Simulation summary

formula, symmetry, method, ρ [g/cm^3], formation energy with respect to competing phases [meV per atom], cohesion energy [eV atom⁻¹], experiment
RbClO₄ (rubidium perchlorate), P6₃mc, r2SCAN+rVV10, 2.69, 93, 2.94, "RbClO4 (orthorhombic, Pnma): density = 3.014 g/cm³ (single crystal)"